{"compound": "the aqueous cleavage of the Si-Si bond of SiH2(SiH3)-SiH3 (a cluster model of silicon) by HF with H3O⁺", "system": "3 further explicit waters, etchant at 1 mol/L, its parts already together, direct path with no adduct", "method": "DLPNO-CCSD(T)/CBS//B3LYP-D4 plus ωB97M-V/SMD solvation", "remark": "this method missed its lab check", "G_rel of the reactant complex (RC) at 25 °C, with the infinitely separated reactants set to zero [kJ/mol]": 36.7, "G(TS) − G(separated reactants) at 25 °C for forming Si-F, breaking Si-Si and transferring 3 H [kJ/mol]": 150.9, "free energy of the product complex with respect to the isolated reactants at 25 °C [kJ/mol]": -42.1}
{"compound": "bare C54-TiSi2(001)", "system": "reaction MoCl5 → MoCl4* + Cl* at a full inhibitor layer of pyridine (bound by pyridine → C5H4N* + H*; 3.8 per nm²), less one molecule per cell,, 1.57 nm² cell, gas at 10 Pa", "method": "transition-state theory on rev-vdW-DF2//r2SCAN+rVV10", "remark": "not checked against measurements; the inhibitors move aside, over an unknown barrier; the slab has a lower form; with estimated vibrations", "activation energy of the reaction from the adsorbed state, from the local Arrhenius slope at 400 °C [eV]": 0.21, "log10 of the first-order rate constant for reaction of the adsorbed species, in s⁻¹, at 400 °C": 11.7, "log10 γ (γ = reaction probability per collision) at 400 °C": 0.0}
{"compound": "isolated slab with 6 metal-atom layers built from bulk P42/nmc Hf0.5Zr0.5O2 in the (110) orientation", "system": "orientation given for a 3.6 Å × 3.6 Å × 5.2 Å cell, alternating hafnium and zirconium planes, biaxial strain ε = -3%, bare surfaces", "method": "r2SCAN+rVV10", "remark": "this method missed its lab check; it may have no barrier to the lower form; only metastable", "bulk-referenced out-of-plane strain between cation planes 1 and 2 (labeled from the surface, two-face average) [%]": 3.1, "bulk-referenced out-of-plane strain between cation planes 2 and 3 (labeled from the surface, two-face average) [%]": 1.1, "bulk-referenced out-of-plane strain between cation planes 3 and 4 (labeled from the surface, two-face average) [%]": 0.5}
{"compound": "β-ZrF4 (100) surface", "system": "top Zr atom (originally bonded to 6 F) carrying 1 Me2amd (the surface has 1 F fewer; Me2amd = N,N'-dimethylacetamidinate), lateral cell area of 1.54 nm²", "method": "r2SCAN+rVV10", "Bader atomic charge of Zr [e]": 2.79, "net Bader charge of all ligands [e]": -0.41, "Δz(Zr), outward positive [Å]": 0.08, "shortest bond distance from the Zr atom to the surface [Å]": 2.07, "number of bonds anchoring the zirconium atom to the surface that remain": 5}
{"compound": "clean Ru(0001) vs. amorphous SiO2 with 4.1 OH/nm²", "system": "initial uptake of tetrakis(dimethylamido)titanium after the inhibitor bis(dimethylamino)dimethylsilane (100 Pa; a layer with a one-molecule gap in each cell wherever it stays), P_prec = 10 Pa", "method": "transition-state theory on rev-vdW-DF2//r2SCAN+rVV10 (no better than guessing on published processes)", "remark": "this method missed its lab check on sticking probabilities; first steps on ideal surfaces, not a film's selectivity; one patch of a glass that a learned potential made; the slab has a lower form; this approach missed its lab check on selectivity; uptake on Ru(0001) may be too high; uptake on SiO2 may be too high", "log10 of the Ru(0001)/SiO2 uptake rate ratio at 150 °C": -3.7, "log10 of the Ru(0001)/SiO2 uptake rate ratio at 250 °C": -3.8}
{"compound": "InGaZnO4 (IGZO)", "space_group": "P2/m, no. 10", "system": "complex of a substitutional N impurity at the O site and an O vacancy, Ga and Zn ordered in rows, charge +1, on the O site with 2 Ga at 1.88 to 2.15 Å and 2 Zn at 1.97 Å, atom: O with 2 Ga at 1.91 to 1.98 Å and 2 Zn at 2.06 to 2.12 Å, 2.5 Å from the defect", "method": "r2SCAN ΔSCF", "remark": "such values missed their lab check", "O 1s core-level shift relative to the same site in the perfect crystal [eV]": 0.72, "O 1s core-level shift with respect to the site-averaged pristine bulk value [eV]": 0.99, "initial-state contribution to the O 1s core-level shift relative to the same site in the perfect crystal [eV]": 0.92, "screening contribution to the O 1s binding-energy shift with respect to the corresponding site in the pristine crystal [eV]": -0.20}
{"compound": "cubic gallium(III) arsenide", "system": "Ir interstitial, spin magnetic moments of 2 and 1 μB in charge states +1 and 0, respectively, metastable in charge state +1", "method": "HISS", "remark": "the spin is unsure; such values missed their lab check", "vertical photoluminescence energy for electron capture at charge +1 [eV]": 0.90, "vertical photoionisation energy for electron release from charge state 0 [eV]": 1.55, "vertical emission energy for radiative hole capture at charge state 0 [eV]": 0.17, "vertical hole photoionization energy of the defect in charge state +1 [eV]": 0.81}
{"compound": "C absorbed interstitially just under the Al-terminated (001) surface of CuAl2 (θ phase)", "system": "C coverage of 1.4 atoms/nm², most favorable site at most 2.15 Å beneath the surface", "method": "r2SCAN+rVV10 on rescaled rev-vdW-DF2 geometries", "remark": "the same calculation in rev-vdW-DF2 missed its lab check on pure metals", "absorption energy (C referenced to gas-phase CH4 − 2 H2, negative = exothermic) [eV]": 2.80, "energy difference ΔE with respect to C at the surface adsorption site [eV]": 0.62}
{"compound": "adsorbed C atom on CoSi(100) with mixed Co–Si termination", "system": "1.3 C atoms per nm², energetically preferred site", "method": "rev-vdW-DF2", "largest host-lattice atomic displacement u_max [Å]": 0.85, "host-lattice distortion energy E_dist [eV]": 1.08}
{"compound": "wurtzite AlN with Yb on 33.3% of the cation sites", "system": "stress-free, one quasi-random Al32Yb16N48 cell, single domain", "method": "r2SCAN", "remark": "not checked against measurements", "elastic constant C11 [GPa]": 276, "elastic constant C12 [GPa]": 135, "elastic constant C13 [GPa]": 125, "elastic constant C33 [GPa]": 228, "elastic constant C44 [GPa]": 86}
{"compound": "Cu-segregated Ru(0001)/wz-AlN(000-1) coincidence interface, N-terminated", "system": "substituting at the most open Ru lattice site, areal density one solute per 0.76 nm², 4:3 cell matching, rotation angle 30°, AlN in-plane strains of 0.5% and 0.5%", "method": "r2SCAN", "remark": "not checked against measurements; an idealized interface, with no sites tried inside the AlN", "energy of the segregated solute minus that of the solute on a substitutional site in bulk Ru [eV]": -0.64}
{"compound": "a-SiO2 with 4.1 OH/nm²", "system": "reaction O-H* + O-Zr(NMe2)3* → (O)2Zr(NMe2)2* + HNMe2 (later ligand exchange; following O-H* + Zr(NMe2)4 → O-Zr(NMe2)3* + HNMe2; the grafted Zr is bonded to one O of the surface), 1.45 nm² slab cell", "method": "RPBE//r2SCAN+rVV10", "remark": "not checked against measurements; one patch of a glass that a learned potential made", "reaction energy to the separated products at the best site found [eV]": -0.57}
{"compound": "Ti(HN(CH3)2)(NH) on the mixed N/Ti termination of TiN(100)", "method": "rev-vdW-DF2", "sum of net atomic Bader charges over the adsorbate [e]": 0.21, "Δφ on adsorption at 1.07 nm² per adsorbate [eV]": -0.75, "harmonic ν_max of the adsorbate [1/cm]": 3442}
{"compound": "bare W(110)", "system": "tris(dimethylamino)silane adsorbed on a full inhibitor layer of (dimethylamino)trimethylsilane (bound by SiMe3(NMe2) → SiC5H14N* + ½ H2; 2.0 per nm²), less one molecule per cell,, 1.48 nm² cell", "method": "transition-state theory on r2SCAN+rVV10", "remark": "not checked against measurements; with estimated vibrations", "Arrhenius activation energy of molecular desorption at 250 °C [eV]": 1.35, "log10 of the prefactor of molecular desorption in s⁻¹ at 250 °C": 21.1, "common logarithm of k_des in s⁻¹ for the molecularly adsorbed species leaving intact at 150 °C": 5.0, "common logarithm of k_des in s⁻¹ for the molecularly adsorbed species leaving intact at 250 °C": 8.1, "common logarithm of k_des in s⁻¹ for the molecularly adsorbed species leaving intact at 350 °C": 10.2}
{"compound": "2L WS2 (3R, AbA/BcB)", "system": "under a normal load of 8 GPa, stacking sequence read from the bottom, uppercase = anion", "method": "HSE06 on r2SCAN+rVV10 geometries", "remark": "not checked against measurements", "computed band gap [eV]": 1.3}
{"compound": "dissociation of adsorbed CH2CNHCH2 into adsorbed CH2CNHCH and H on Rh(111)", "method": "harmonic transition-state theory on rev-vdW-DF2", "remark": "this method missed its lab check on barriers", "log10 k_fwd (s⁻¹) at 200 °C": 7.6, "log10 k_fwd (s⁻¹) at 300 °C": 8.6, "log10 k_fwd (s⁻¹) at 400 °C": 9.4, "log10 of the site-normalized backward rate constant in s⁻¹ at unit coverages, 300 °C": 7.5}
{"compound": "acid dissociation [Si(C4H4O6)(OH)3]⁻ ⇌ [Si(C4H3O6)(OH)3]²⁻ + H⁺ in aqueous solution", "system": "ligand, in any protonation state: L-tartrate", "method": "ωB97M-V/C-PCM//B3LYP-D4 with no outer waters and a literature proton hydration energy", "remark": "the same calculation in ωB97M-V/SMD missed its lab check", "pKa (25 °C)": 4.8}
{"compound": "wurtzite AlN with 25% Sc on the cation sublattice", "system": "cell and ions relaxed to zero stress, single Al36Sc12N48 SQS cell", "method": "PBEsol", "ε⊥(0) relative to c at fixed strain": 9.58, "static relative permittivity εr along c at constant strain": 12.80}
{"compound": "planar-constrained hexagonal h-GaN doped with Hf on 6.25% of cation sites and charge-balanced by 2.08% cation vacancies", "system": "cell and ions relaxed to zero stress, single Ga44Hf3N48 SQS cell", "method": "r2SCAN", "remark": "not checked against measurements", "ΔE relative to wurtzite [meV per formula unit]": 387.3}
{"compound": "4H-silicon carbide", "system": "complex of a substitutional N impurity at the C site and a substitutional P impurity at the C site, 4H polytype, charge +1, spin 1/2, on the hexagonal site of C and the hexagonal site of C, about C1 symmetry, nucleus: Si with 3 C at 1.86 to 1.87 Å and 1 N at 1.88 Å, 3.14 Å from the atom with the most spin", "method": "PBEsol on HSE06 geometries", "remark": "sensitive to the k-mesh", "Voronoi spin population of the atom [electrons]": 0.024}
{"compound": "interfacial Si at coincident Mo(110)/TiN(001)", "system": "most energetically favourable site, 1 impurity atom per 0.84 nm², cell matching 12:10, misorientation 26.2°, strain on TiN -1.9%/-4.1%", "method": "r2SCAN", "remark": "an idealized interface, with no sites tried inside the TiN", "solute-to-nearest-Mo distance for the Si solute [Å]": 2.43, "solute-to-nearest-Ti distance for the Si solute [Å]": 2.54, "Bader charge of solute Si [e]": -0.84, "Voronoi volume of the Si solute [Å3]": 12.7}
{"compound": "gas-phase reaction SiCl(CH3)3 + cyclo[OSiH2OSiH2OSiH2OSiH2] → Si(CH3)3(OSiH2OSiH2OSiH2OSiH2Cl)", "system": "second reactant: a molecular model of a siloxane ring of four Si; surface modeled: silica", "method": "r2SCAN-D4//ωB97X-D3(BJ)", "remark": "not checked against measurements", "enthalpy barrier at 298 K with respect to the free reactants on the singlet potential energy surface [kJ/mol]": 138.8}
{"compound": "gaseous InCl2(OPh)", "system": "name: dichloro(phenoxo)indium", "method": "ωB97M-V//ωB97X-D3(BJ)", "C 2p character of the vertically ionized orbital [%]": 77, "O 2p character of the vertically ionized orbital [%]": 19, "root-mean-square (RMS) radius of the orbital from which the electron is removed in vertical ionization [Å]": 2.0}
{"compound": "Lu3Ni7B2", "space_group": "P63/mmc, no. 194", "system": "DFT-r2SCAN optimised crystal structure", "method": "r2SCAN+SOC", "G/A (ballistic) across (0001) [×10¹⁵ S/m²]": 0.495, "G/A (ballistic) across (10-10) [×10¹⁵ S/m²]": 0.326, "G/A (ballistic) across (11-20) [×10¹⁵ S/m²]": 0.331, "G/A (ballistic) across (10-11) [×10¹⁵ S/m²]": 0.360}
{"compound": "Ru2Si", "space_group": "Pnma, no. 62", "system": "free-standing [100] NW (diameter 0.43 nm), 6 atoms per unit cell, composition Ru4Si2, T = 300 K, transport along the wire axis", "method": "RPBE on rescaled r2SCAN geometries", "remark": "not checked against measurements", "ballistic Landauer conductance at μ − EF = -0.2 eV [G₀]": 2.90, "ballistic Landauer conductance at μ − EF = -0.1 eV [G₀]": 1.86, "ballistic Landauer conductance at μ − EF = +0.1 eV [G₀]": 1.46, "ballistic Landauer conductance at μ − EF = +0.2 eV [G₀]": 1.67}
{"compound": "Hf (hafnium)", "space_group": "P63/mmc, no. 194", "system": "1/3[1-100](0001) slip, 2% in-plane biaxial tension (strain)", "method": "r2SCAN", "remark": "not checked against measurements; this method probably overstates the magnetism", "unstable SFE with out-of-plane relaxation only [mJ/m²]": 536, "fraction of the full slip at which the generalized stacking fault energy peaks, relaxed only along the normal": 0.67, "peak restoring shear stress from the GSFE curve, normal-only relaxation [GPa]": 7.16, "GSFE at full slip (normal relaxation only) [mJ/m²]": 372}
{"compound": "Ga2O3 with an amorphous structure", "system": "O atom (bonded to 3 Ga; 3.53 Å from the defect) at interstitial H (charge +1; as a hydroxyl; nearest metals Ga at 2.5 Å, Ga at 2.6 Å, Ga at 2.9 Å, Ga at 3.0 Å and Ga at 3.3 Å)", "method": "r2SCAN", "remark": "such values missed their lab check; a learned potential made the glass", "¹⁷O quadrupole coupling C_Q (eQV_zz/h) [MHz]": 6.10, "electric field gradient asymmetry parameter": 0.25}
{"compound": "[Al(H2O)6]³⁺ + C6H12NO4⁻ ⇌ [Al(C6H13NO4)(OH)(H2O)4]²⁺ + H2O in water", "system": "ligand, in any protonation state: bicinate", "method": "ωB97M-V/SMD//B3LYP-D4 with no outer waters", "remark": "this method missed its lab check; the method's mean absolute error on like measurements is 8.1 log units", "log K for binding at 25 °C": 19.9, "ΔG° of reaction at 25 °C [kJ/mol]": -113.8}
{"compound": "2H-aluminum nitride", "system": "complex of a substitutional C impurity at the N site and a N vacancy, charge +3, spin 1/2, about Cs symmetry, nucleus: C with 4 Al at 1.89 to 2.08 Å, part of the defect and with the most spin", "method": "PBEsol on HSE06 geometries", "isotropic HFCC for ¹³C [MHz]": 27.0, "axial component b of the carbon-13 hyperfine tensor (A∥ = a + 2b) [MHz]": 46.5, "Voronoi spin population of the atom [electrons]": 0.545}
{"compound": "amorphous Ga-Zn oxide (Ga:Zn = 1:1)", "system": "O atom (neighbours Zn at 1.95 Å (which has 4 O), Ga at 1.97 Å (4 O), Zn at 2.00 Å (4 O), Ga at 2.01 Å (4 O); 2.06 Å from the defect) at an O vacancy (charge +2; the missing O was bonded to 1 Ga and 2 Zn; nearest metals Ga at 1.8 Å, Zn at 2.1 Å, Zn at 2.2 Å, Ga at 3.2 Å and Zn at 3.5 Å)", "method": "HSE06 on r2SCAN geometries", "remark": "such values missed their lab check; a learned potential made the glass", "¹⁷O quadrupole coupling C_Q (eQV_zz/h) [MHz]": 1.81, "electric field gradient asymmetry parameter": 0.43}
{"compound": "one Ir atom on free-standing monolayer 1H-MoS2 with O substituting both S atoms of one column", "system": "adatom at its binding site", "method": "r2SCAN+rVV10", "remark": "this method missed its lab check", "perpendicular distance from the mid-plane of the sheet [Å]": 2.60}
{"compound": "a-Si2N2O with NH2, OH and NH surface densities of 1.7, 3.4 and 3.4 nm⁻²", "system": "Si2H6 adsorbed, lateral cell area: 1.18 nm²", "method": "transition-state theory on rev-vdW-DF2//r2SCAN+rVV10", "remark": "not checked against measurements; one patch of a glass that a learned potential made; the slab has a lower form", "Arrhenius activation energy of molecular desorption at 250 °C [eV]": 0.30, "common logarithm of k_des in s⁻¹ for the molecularly adsorbed species leaving intact at 150 °C": 12.0, "common logarithm of k_des in s⁻¹ for the molecularly adsorbed species leaving intact at 250 °C": 12.7}